First-principles data

At the r2SCAN level, the Pt3FeV2(010) surface (space group #65) (5.7 Å thin film) (remark: not the ground state) shows a N(E) within ~0.2 eV of EF of 0.894 states/eV per atom, a spin polarisation near the Fermi level of 9.23 % and a max. atomic spin moment ms of 2.971 μB.

According to HISS, a (100)-oriented surface of magnesium acetylide (MgC2) (space group #136) (7.8 Å thin film) has a conduction band minimum below the vacuum level of 3.38 eV.

According to r²SCAN+SOC, a Hf atom occupying a Ta lattice site (Hf_Ta) (site 1 of 3) in Ta2S3 (space group #182) (site fraction 1/24) has a N(E) within ~0.4 eV of EF of 0.437 states/eV per atom.

According to PBEsol, FeB-type zirconium monogermanide has a volume per atom of 18.3 Å3/atom.

At the HSE06+D3(BJ) level, an As atom occupying a S lattice site (As_S) in Sn2ZrS6 (space group #162) (site fraction 1/18) (remark: doubtful: it includes the strain energy of another functional's geometry) shows a substitution energy of 2.38 eV.

According to PBEsol, AlInSc2C (space group #123) has a bulk modulus of 111 GPa.

At the SevenNet-l3i5 (machine-learned potential) level, Sn2Al3RuSc3 (space group #189) (remark: without LO-TO splitting) shows an ω_max(Γ) of 330 cm⁻¹.

According to r²SCAN+SOC, a neutral Rh-on-Zn antisite in Sc2Rh5ZnB2 (space group P4/mbm) (40-atom cell, from the pure elements) (remark: doubtful: it includes the strain energy of another functional's geometry) has an E_form of 1.99 eV.